Calculated properties

When the fragmentation of an isolated HOCH₂CH₂OH molecule into CH₂CH₂OH⁻ and OH upon electron attachment (parent molecule: ethylene glycol) is calculated with r2SCAN-D4//ωB97X-D3(BJ) (remark: not checked against measurements), the thermochemical threshold Eth(0 K) is 3.31 eV.